DFT results

| formula | system | method | remark | binding energy of the Pt 4f7/2 photoemission line (zero at the Fermi level, calibrated using one measured line) [eV] | Pt 4f7/2 core-level shift with respect to the substrate line [eV] |
|---|---|---|---|---|---|
| (2×2)-O_fcc/Pt(111) at θ_O = 0.25 | surface Pt atom (bonded to O and 9 Pt, and to C of the adsorbate; 0.8 Å below the adsorbate-free surface's top heavy atom) beside the adsorbed product of the step RuCp2 → Ru(C5H5)* + C5H5*, at a coverage of 0.94/nm² | PBEsol ΔSCF on r2SCAN+rVV10 geometries | its lab check passed, but had no case like this; the program warned about the relaxation's electronic state; the product may have lower forms | 71.48 | 0.42 |